First-principles data

isotropic Eliashberg theory in r2SCAN run on La3 O1 Zn1 (Imma) finished: isotropic Eliashberg Tc = 2.5 K
DFT-r2SCAN run on MnP-type RhSb finished: D_calc = 10.01 g/cm³, ΔE vs. competing phases = -54 meV per atom, crystal binding energy relative to isolated atoms = 4.52 eV per atom, density of states at the Fermi level = 0.37 per eV per atom; vs expt.: density 10.27 g/cm³ (X-ray density)